DFT results

W3VS7Se (space group #156) | revTPSS (remark: doubtful: it includes the strain energy of another functional's geometry) | enthalpy of formation: -0.81 eV per atom
TaNbWC3 (space group Imm2) | DFT-r2SCAN (remark: doubtful: it includes the strain energy of another functional's geometry) | enthalpy of formation: -0.41 eV per atom
Li2Co3VO8 (space group R-3m) | DFT-PBE | enthalpy of formation: -1.64 eV per atom
Sn3Ge3N8 (space group R3) | DFT-PBE | enthalpy of formation: 0.25 eV per atom
T2-Ta5B2Si | PET-OMat-S (machine-learned potential) | enthalpy of formation: -0.67 eV per atom
InAu2 (space group #194) | WC | enthalpy of formation: -0.10 eV per atom
NbCa3CAs2 (space group #187) | DFT-PBEsol | enthalpy of formation: -0.40 eV per atom
InSbS2 (space group #166) | DFT-PBEsol | enthalpy of formation: -0.29 eV per atom
HfSnO4 (space group #65) | MACE-MPA-0+D3(BJ) (machine-learned potential) | enthalpy of formation: -2.83 eV per atom
Cs3Bi (cesium bismuthide) (space group #194) | revTPSS (remark: doubtful: it includes the strain energy of another functional's geometry) | enthalpy of formation: -0.31 eV per atom
Ga3Al3As2Sb4 (space group Cm) | DFT-PBEsol | enthalpy of formation: -0.19 eV per atom
BaGe (barium monogermanide) (space group #63) | PET-OMat-S (machine-learned potential) | enthalpy of formation: -0.61 eV per atom